First-principles data

With PBEsol, we obtain for Y3GaO6 (space group #36) (uniaxially strained by +1% along [001]) an energy relative to the unstrained structure of 0.970 meV per atom and a uniaxial stress σ (positive in tension) of 2.562 GPa.
With rigid-ion Morse (force field), we obtain for GeSi2O6 (space group C222) (+1% biaxial strain in the (010) plane) an energy relative to the unstrained structure of 1.676 meV per atom and a mean in-plane normal stress in the tension-positive convention of 1.808 GPa.
With PET-OMAD-S (machine-learned potential), we obtain for ordered Sn0.2Ge0.4Si0.4 (space group #160) (-2.4% biaxial strain parallel to (0001)) an energy relative to the unstrained structure of 9.568 meV per atom and a mean in-plane normal stress in the tension-positive convention of -2.497 GPa.
Calculations on lead(II) zirconate (space group #38) (+3% biaxial strain in (100), no Poisson relaxation) with RPBE yield an energy relative to the unstrained structure of 13.84 meV per atom and a mean in-plane normal stress in the tension-positive convention of 4.674 GPa.